Cu in Fm-3m, As randomly substituted for Cu, concentration of 12.0 per 100 host sites | DFT-PBEsol | shortest As–As distance: 2.63 angstrom | shortest As–Cu distance: 2.38 angstrom | shortest Cu–Cu distance: 2.43 angstrom